Computed values

At the DFT-r2SCAN level, tetragonal LaCrAsO (P4/nmm) shows an rms vibrational amplitude of lanthanum in the c direction at 298 K of 0.079 angstrom, a root mean square atomic displacement (La, ⊥ c, 298 K) of 0.071 angstrom, an rms vibrational amplitude of chromium in the c direction at 298 K of 0.092 angstrom, a root mean square atomic displacement (Cr, ⊥ c, 298 K) of 0.099 angstrom, an rms vibrational amplitude of arsenic in the c direction at 298 K of 0.098 angstrom and a root mean square atomic displacement (As, ⊥ c, 298 K) of 0.093 angstrom.
At the r2SCAN+rVV10 level, monoclinic Tl4SiS4 (Cc) shows a √⟨u_a²⟩ of S at 298 K of 0.168 angstrom, an rms displacement u_rms of S along [010] at T = 298 K of 0.167 angstrom and an rms vibrational amplitude of sulfur in the c direction at 298 K of 0.167 angstrom.
At the HSE06+SOC level, orthorhombic tetraindium tritelluride (In4Te3) (Pnnm) shows an intrinsic Seebeck coefficient along the c axis at 300 K of -386 μV/K, an intrinsic Seebeck coefficient along the c axis at 600 K of -147 μV/K and an intrinsic Seebeck coefficient along the c axis at 900 K of -64 μV/K.
According to HSE06+SOC, free carriers (electrons) in orthorhombic silicon disulfide has a (PF/τ)_max (300 K) of 7.9 ×10¹⁰ W/(m K² s), a (PF/τ)_max (600 K) of 20 ×10¹⁰ W/(m K² s) and a (PF/τ)_max (900 K) of 33 ×10¹⁰ W/(m K² s).